Computed values

## Zr3TiW2Si4 in Amm2
r²SCAN+rVV10 results
remark: doubtful: it includes the strain energy of another functional's geometry
mixing energy relative to Ti₂WSi₂ and Zr₂WSi₂ in the P4/mbm structure: 19.86 meV per atom